First-principles data

r2SCAN gives cubic CeO₂ (Fm-3m) (CaF2-type) a Bader charge of O (on the site beside 4 Ce and 6 O) of -1.20 e and a Bader charge of Ce (on the site beside 8 O) of 2.39 e.

r2SCAN on r2SCAN+rVV10 geometries gives a surface O atom (bonded to 2 Hf, and to Mo of the adsorbate; 0.2 Å above the adsorbate-free surface's top heavy atom) beside intact adsorbed MoO2Cl2 on bare monoclinic HfO2(-111) (coverage 0.76 per nm²) a Bader charge on O in the ground state of -1.14 e and a q_Bader(O) with the core hole (hole charge included) of -0.74 e.

r2SCAN on r2SCAN+rVV10 geometries predicts that a surface O atom (bonded to H and Si, and to Hf of the adsorbate; donating an H bond to O; level with the adsorbate-free surface's top heavy atom; one of 3 alike) beside intact adsorbed HfBr4 on (0001)-oriented 4H-SiC with a single OH attached to every outermost silicon atom (coverage 1.02 × 10¹⁴ cm⁻²) (remark: an idealized termination) has a Bader charge on O in the ground state of -1.47 e, a q_Bader(O) with the core hole (hole charge included) of -0.98 e and a full span of initial-state O 1s XPS shifts within the set of like atoms (highest − lowest) of 0.27 eV.

r2SCAN predicts that interstitial O diffusion in trigonal Ta₂N (P-31m) (at the highest-energy saddle point for 3D diffusion, O coordinated by 4 Ta and 3 N) has a q_Bader(O) of -1.27 e and a V_Bader(O) of 8.4 Å³.

r2SCAN predicts that a vacancy of Al in α-Al2O3 (R-3c) (charge -3, atom: O with 3 Al at 1.76 to 1.85 Å, 2.1 Å from the defect) has a ground-state Bader charge of O of -1.65 e and a Bader charge difference Δq of O (defective minus pristine crystal) of 0.02 e.

r2SCAN predicts that an O atom (bonded to 4 Hf at 2.06 to 2.38 Å; 4.5 Å into the monoclinic HfO2(010) from the electrode's outer plane) in a stack of monoclinic HfO₂(010) slab contacted on both sides by TiN(001), with a surplus of 7.5 O atoms nm⁻² (remark: one small model of the interface) has a Bader charge on O in the ground state of -1.38 e and an increase in electron population on the core-hole atom from states within about 1 eV of the Fermi energy of 0.00.

r2SCAN on r2SCAN+rVV10 geometries predicts that a surface O atom (bonded to Ga, and to Si of the adsorbate; 0.5 Å below the adsorbate-free surface's top heavy atom) beside reacted Si2Cl6 (split into Cl5Si2 (on O and Zn) and Cl (on Ga)) on bare a-InGaZnO₄ (coverage 0.86 × 10¹⁴ cm⁻²) (remark: one small patch, and a learned potential made the glass; other products may be lower) has a Bader charge on O in the ground state of -1.47 e and a q_Bader(O) with the core hole (hole charge included) of -0.86 e.

r2SCAN on r2SCAN+rVV10 geometries gives a surface O atom (bonded to Zn, and to Sn of the adsorbate; accepting an H bond from O; 0.5 Å above the adsorbate-free surface's top heavy atom) beside the adsorbed product of the step O-H* + Sn(NMe2)4 → O-Sn(NMe2)3* + HNMe2 on hydroxylated wurtzite ZnO(0001), with 5.6 bridging OH per nm² (coverage 0.92 per nm²) (remark: the slab has an unscreened polarization field; the product may have lower forms) a Bader charge on O in the ground state of -1.24 e and a q_Bader(O) with the core hole (hole charge included) of -0.77 e.

r2SCAN on r2SCAN+rVV10 geometries gives a surface O atom (bonded to Si, and to Ga of the adsorbate; accepting an H bond from O; 0.3 Å below the adsorbate-free surface's top heavy atom) beside the adsorbed product of the step O-GaMe2* + O3 → O-GaMe(CH2-OOOH)* (earlier: GaMe3 binds at O-H and loses Me as CH4) on α-cristobalite SiO2(101) with 4.9 single silanols per nm² (coverage 0.61 per nm²) (remark: the product may have lower forms) a Bader charge on O in the ground state of -1.50 e and a q_Bader(O) with the core hole (hole charge included) of -0.86 e.

r2SCAN gives the N-Si pair (N_O–Si_In) in bixbyite In₂O₃ (Ia-3) (q = 0, 6-fold coordinated In site, host In–O bond lengths 2.13–2.23 Å) an average Bader charge of 2 O atoms 2.1 Å from the defect center of -1.48 e, a Q_O (Bader, single atom at r = 2.2 Å from the defect centre) of -1.49 e, a Q_In (Bader, single atom at r = 2.7 Å from the defect centre) of 1.90 e, a Q_O (Bader, single atom at r = 2.8 Å from the defect centre) of -1.27 e, an average Bader charge of 2 In atoms 2.8 Å from the defect center of 1.88 e and an average Bader charge of 2 O atoms 3.5 Å from the defect center of -1.29 e.

r2SCAN on r2SCAN+rVV10 geometries gives a surface O atom (bonded to H and Ti, and to Hf of the adsorbate; donating an H bond to O; 0.1 Å below the adsorbate-free surface's top heavy atom) beside the adsorbed product of the step O-H* + HfCl4 → O-HfCl3* + HCl on hydroxylated anatase TiO2(001), with 4.7 terminal OH per nm² (coverage 0.78 per nm²) (remark: the real surface's full reconstruction is left out; the product may have lower forms) a Bader charge on O in the ground state of -1.31 e and a q_Bader(O) with the core hole (hole charge included) of -0.86 e.

r2SCAN gives an O interstitial (Oᵢ) in cubic Ni₃Al (Pm-3m) (energetically preferred site, O with 4 Ni and 2 Al neighbors) (remark: run without spin, though r2SCAN would give the crystal moments) a q_Bader(O) of -1.39 e and a V_Bader(O) of 8.5 Å³.

r2SCAN on r2SCAN+rVV10 geometries predicts that an O atom (bonded to O, and to 2 Ru of the surface) of intact adsorbed O2 on bare (0001)-oriented ruthenium surface (coverage 0.99 × 10¹⁴ cm⁻²) (remark: at best metastable, as a reacted form is lower) has a Bader charge on O in the ground state of -0.48 e, a q_Bader(O) with the core hole (hole charge included) of -0.39 e and a Bader electrons gained by the adsorbate upon core-hole creation (overestimates the charge transfer) of 0.85.

r2SCAN predicts that Mg on Ga's site next to a vacancy of O in β-Ga2O3 (C2/m) (charge -1, on the O site with 3 Ga at 1.84 to 1.94 Å and the Ga site with 6 O at 1.94 to 2.07 Å) (remark: the vacancy's electrons may be shared out unevenly) has an average Bader charge of 2 O atoms 3.7 Å from the defect center of -1.30 e and an average Bader charge of 2 O atoms 3.8 Å from the defect center of -1.31 e.

r2SCAN predicts that a substitutional N impurity at the O site (N_O) in cubic Sc₂O₃ (charge -1, atom: O with 4 Sc at 2.06 to 2.17 Å, 2.8 Å from the defect) has a ground-state Bader charge of O of -1.38 e and a Bader charge difference Δq of O (defective minus pristine crystal) of 0.00 e.

r2SCAN (VASP) gives O_P at the (111) CTB in cubic InP (F-43m) (rotation twin, q = +1) a net atomic charge of O from Bader analysis, site nearest the fault plane of -1.1 e, a minimum O–In separation for the site nearest the fault plane of 2.357 Å, an O off-site displacement (site nearest the fault plane) of 0.00 Å, a Bader charge of O far from the fault of -1.1 e, a distance from O to its nearest In neighbor in the bulk-like region far from the fault of 2.355 Å and an off-center displacement of O far from the fault of 0.00 Å.

r2SCAN gives Sb on Sn's site in rutile SnO2 (P42/mnm) (charge +1, atom: O with 1 Sb at 2.00 Å and 2 Sn at 2.11 Å, 2.0 Å from the defect) a ground-state Bader charge of O of -1.27 e and a Bader charge difference Δq of O (defective minus pristine crystal) of 0.02 e.

r2SCAN on r2SCAN+rVV10 geometries predicts that an O atom (bonded to C and Hf) of intact adsorbed Hf(OMe)4 on bare Mo(110) (coverage 0.89 per nm²) has a Bader charge on O in the ground state of -1.23 e.

r2SCAN on r2SCAN+rVV10 geometries predicts that an O atom (in CHO2; bonded to C) of reacted HCOOH (split into CHO2 (on Si) and H (on Si)) on clean Si(100)-p(2×2) surface with asymmetric dimers (coverage 0.85 × 10¹⁴ cm⁻²) (remark: other products may be lower; less sure, as electrons probably drifted into a level that the hole pulls down) has a q_Bader(O) with the core hole (hole charge included) of -0.68 e and a Bader electrons gained by the adsorbate upon core-hole creation (overestimates the charge transfer) of 0.26.

r2SCAN gives the bound O–vacancy pair, with the vacancy on the Ta site, in hexagonal TaN (P-62m) (lowest in energy of the symmetry-distinct Ta sites, O coordination: 3 Ta + 6 N) a q_Bader(O) of -1.16 e and a V_Bader(O) of 9.0 Å³.

r2SCAN predicts that Ga on Hf's site next to a vacancy of O in HfZrO4 (Pc) (polar orthorhombic phase, Hf and Zr in alternate (001) planes, charge +1, on the O site with 2 Hf at 2.04 to 2.14 Å and 1 Zr at 2.17 Å) has a Q_O (Bader, single atom at r = 1.7 Å from the defect centre) of -1.35 e, a Q_O (Bader, single atom at r = 1.9 Å from the defect centre) of -1.33 e, a Q_O (Bader, single atom at r = 2.0 Å from the defect centre) of -1.32 e, a Q_O (Bader, single atom at r = 2.6 Å from the defect centre) of -1.31 e, a Q_Zr (Bader, single atom at r = 2.9 Å from the defect centre) of 2.64 e and an average Bader charge of 2 O atoms 3.0 Å from the defect center of -1.33 e.

r2SCAN on r2SCAN+rVV10 geometries gives an O atom (bonded to C; one of 6 alike) of intact adsorbed dicobalt hexacarbonyl tert-butylacetylene on Ir(111)-(2×2) with 0.25 ML of O in fcc sites (coverage 0.98 × 10¹⁴ cm⁻²) (remark: at best metastable, as a reacted form is lower; a charge-transfer final state, so the main line may lie higher) a q_Bader(O) with the core hole (hole charge included) of -0.72 e and a Bader electrons gained by the adsorbate upon core-hole creation (overestimates the charge transfer) of 0.83.

r2SCAN predicts that the As-H pair (As_Ge–Hᵢ) in rutile GeO₂ (P4₂/mnm) (defect charge of 0) has a Q_O (Bader, single atom at r = 1.2 Å from the defect centre) of -1.29 e, a Q_O (Bader, single atom at r = 1.8 Å from the defect centre) of -1.26 e, a Q_O (Bader, single atom at r = 2.2 Å from the defect centre) of -1.27 e, a Q_Ge (Bader, single atom at r = 2.4 Å from the defect centre) of 2.59 e, a Q_O (Bader, single atom at r = 2.5 Å from the defect centre) of -1.26 e and an average Bader charge of 2 O atoms 2.6 Å from the defect center of -1.29 e.

r2SCAN gives an O atom (bonded to 1 Ti at 2.07 Å and 3 Zr at 2.11 to 2.16 Å; 2.0 Å into the amorphous ZrO2 from the electrode's outer plane) in a stack of amorphous ZrO2 between TiN(001) electrodes (remark: one small model of the interface; the stack has a lower, rebuilt form) a Bader charge on O in the ground state of -1.36 e and an increase in electron population on the core-hole atom from states within about 1 eV of the Fermi energy of -0.01.